First-principles data

N on O's site in amorphous In-Zn oxide (In:Zn = 1:5), at an O site originally bonded to Zn at 1.94 Å, Zn at 1.94 Å, Zn at 2.03 Å, Zn at 2.14 Å, Fermi level at the conduction band minimum, against ½N2 and ½O2 | HSE06 (remark: a learned potential made the glass; not checked against measurements, and a related check on crystals missed; a single hole may be bound too weakly; one site in one model) | ΔEf (charge 0) 5.05 eV
Ru(C₂H₅)(CO) on Ru(10-15) | optB88-vdW//rev-vdW-DF2 (remark: the same calculation in rev-vdW-DF2 missed its lab check) | ΔEf [Ru(s), CH₄(g), H₂O(g), H₂(g) reference] 1.65 eV
Mo((CH3)3CN)2Cl adsorbed on Mo(110) | rev-vdW-DF2 (remark: this method missed its lab check; some starts fell apart, so it may be short-lived) | formation energy with Mo(s), CH₄(g), NH₃(g), HCl(g) and H₂(g) as reference species 1.78 eV
CHCCHCHC on Cu(111) | r2SCAN+rVV10//rev-vdW-DF2 (remark: the same calculation in rev-vdW-DF2 missed its lab check) | reaction energy of formation from gaseous CH₄ and gaseous H₂ 8.42 eV
nitrogen incorporated in place of oxygen in a low-density amorphous InGaZnO₄ network (mass density 5.53 g/cm³), O site with bonds to Zn (1.84, 1.87 Å) and In (2.11 Å) before defect formation, εF at the CBM, μ = ½E(N₂) and ½E(O₂) | DD-PBE0 (remark: a learned potential made the glass; not checked against measurements, and a related check on crystals missed; a single hole may be bound too weakly; one site in one model; may include the glass's own relaxation) | ΔEf (charge 0) 4.41 eV
Rh(CH₂CHCH₂)(CH₂CHCH)(ads) on RhAl(110) with Al/Rh termination | RPBE//rev-vdW-DF2 (remark: the same calculation in rev-vdW-DF2 missed its lab check) | formation energy with Rh(s), CH₄(g) and H₂(g) as reference states 6.93 eV
O interstitial in an amorphous Ga-Zn mixed oxide (Ga:Zn = 5:1 by moles of metal), EF = E_CBM, μ_O = ½E(O₂), peroxide site, bond lengths at q = 0: O(1)–Ga 1.88 Å, O(1)–Zn 2.33 Å, O(2)–Ga 1.96 Å, O(2)–Zn 2.05 Å | r2SCAN (remark: a learned potential made the glass; not checked against measurements, and a related check on crystals missed; one site in one model) | ΔEf (charge 0) 1.19 eV | ΔEf (charge -2) -0.93 eV
SiHCl on Rh(211) | optB88-vdW//rev-vdW-DF2 (remark: the same calculation in rev-vdW-DF2 missed its lab check; some starts fell apart, so it may be short-lived) | formation energy (gas-phase references: SiH₄, HCl, H₂) -2.80 eV
SiHF2 adsorbed on Si-terminated tetragonal MoSi2(112) | rev-vdW-DF2 (remark: this method missed its lab check; some starts fell apart, so it may be short-lived) | formation energy (gas-phase references: HF, SiH₄, H₂) -3.22 eV
tailed-C7 adsorbed on Ir(111), tailed-C7: a ring of six bare carbon atoms with a seventh on it | rev-vdW-DF2 (remark: this method missed its lab check) | reaction energy of formation from gaseous CH₄ and gaseous H₂ 13.22 eV
SiCH₃ on Si-terminated Mo₃Si(110) | RPBE//rev-vdW-DF2 (remark: the same calculation in rev-vdW-DF2 missed its lab check) | formation energy (gas-phase references: CH₄, SiH₄, H₂) -0.08 eV
Mo(N(CH3)2)(NH2) adsorbed on Mo/N-terminated β-Mo2N(001) | r2SCAN+rVV10//rev-vdW-DF2 (remark: the same calculation in rev-vdW-DF2 missed its lab check) | ΔEf [Mo(s), CH₄(g), NH₃(g), H₂(g) reference] 0.46 eV
interstitial H near the interface of amorphous ZrO2 on amorphous Al2O3, 3.3 Å into the amorphous ZrO2 from interface 1, bonded to 1 O at charge +1, bonded to 2 Zr at charge -1, Fermi level at the VBM of amorphous ZrO2, against H2 molecules | HSE06 (remark: one site in one model; not checked against measurements) | ΔEf, charge state +1 -3.28 eV | ΔEf, charge state 0 2.53 eV | ΔEf, charge state -1 4.47 eV
SiC on Al-terminated Al₃Ta(110) | RPBE//rev-vdW-DF2 (remark: the same calculation in rev-vdW-DF2 missed its lab check) | formation energy (gas-phase references: CH₄, SiH₄, H₂) 2.19 eV
one N atom replacing one O atom in amorphous Ga-Zn oxide (Ga:Zn atomic ratio 1:1), O site with bonds to Ga (1.84, 1.89 Å) and Zn (1.91 Å) before defect formation, εF at the CBM, μ = ½E(N₂) and ½E(O₂) | DD-PBE0 (remark: a learned potential made the glass; not checked against measurements, and a related check on crystals missed; a single hole may be bound too weakly; one site in one model) | ΔEf (charge 0) 4.29 eV
interstitial F in amorphous In-Ga-Zn oxide (In:Ga:Zn = 3:1:1), at a site where it rests at charge -1 as a fluoride ion, with F bonded to In at 2.23 Å, In at 2.34 Å, In at 2.53 Å, Fermi level at the conduction band minimum, against ½F2 | DD-PBE0 (remark: a learned potential made the glass; not checked against measurements; one site in one model) | ΔEf (charge -1) -3.26 eV